When Fe$_{4}$Co$_{6}$NiPd$_{5}$ [P$\bar{1}$, triclinic] is calculated with MACE-MPA-0 (machine-learned potential) (remark: doubtful: the cells may differ in a second way, such as a distortion that only some of them made, so their differences needn't come from the stated change), the energy of mixing ΔE$_{mix}$ (reference states: Fe$_{2}$Co$_{3}$Ni$_{3}$ and Fe$_{2}$Co$_{3}$Pd$_{3}$, both in space group C2/m) is 15.24 meV/atom.
We ran EAM (force field) on Fe2Co3NiPd2 [P-1] (remark: doubtful: the cells may differ in a second way, such as a distortion that only some of them made, so their differences needn't come from the stated change) and found that its energy of mixing ΔE$_{mix}$ (reference states: Fe$_{2}$Co$_{3}$Ni$_{3}$ and Fe$_{2}$Co$_{3}$Pd$_{3}$, both in space group C2/m) is 7.612 meV/atom.